Simulation summary

With VASP (PBEsol with hybrid band edges), we obtain for SnSe grown at 700 °C (anion share 1) with K at a doping level of 10^17.5 cm⁻³ (remark: in holes, at the solubility limit) a log10 doping limit (cm⁻³) of 19.98.
Calculations on Ge, doped with 10^17 cm⁻³ Ga, grown at 900 °C with VASP (PBEsol with hybrid band edges) (remark: in holes, at the solubility limit) yield a log10 doping limit (cm⁻³) of 20.67.
Calculations on SnS grown at 350 °C (anion share 1) with Na at a doping level of 10^19 cm⁻³ with VASP (PBEsol with hybrid band edges) (remark: in holes, at the solubility limit) yield a log10 doping limit (cm⁻³) of 19.86.
With HSE06 defect energies in mass action, we obtain for hexagonal 4H-SiC with Al at a doping level of 10^20.2 cm⁻³ (growth conditions: 2200 °C, anion share 1) (remark: in holes, at the solubility limit) a log10 doping limit (cm⁻³) of 19.38.
Calculations on niobium-doped WS2 with a dopant concentration of 10^20.56 cm⁻³, annealed at 550 °C after growth at 900 °C, an anion share of 1 and a hydrogen partial pressure of 10^−4 bar with VASP (PBEsol) (remark: hydrogen from H2 or its compound with the anion, whichever gives it the lower chemical potential; in holes, at the solubility limit) yield a log10 doping limit (cm⁻³) of 20.74.
Calculations on Si, doped with 10^19.78 cm⁻³ Ga, grown at 1200 °C with HSE (25% exact exchange in Si, 33% in Ge) defect energies with mass action (remark: in holes, at the solubility limit) yield a log10 doping limit (cm⁻³) of 20.06.
With VASP (PBEsol with hybrid band edges), we obtain for WSe2 grown at 675 °C (anion share 0.1) with Nb at a doping level of 10^19.4 cm⁻³ (remark: in holes, at the solubility limit) a log10 doping limit (cm⁻³) of 20.28.
Calculations on GaAs:Be,Te ([Be] = 10^20.3 cm⁻³, [Te] = 10^18.2 cm⁻³) grown at 900 °C with anion share 0.77 with VASP (PBEsol) (remark: in holes, at the solubility limit) yield a log10 doping limit (cm⁻³) of 20.84.
Calculations on ZnTe, doped with 10^16.9 cm⁻³ As, grown at 700 °C with anion share 0.5 with VASP (PBEsol with hybrid band edges) (remark: in holes, at the solubility limit) yield a log10 doping limit (cm⁻³) of 18.28.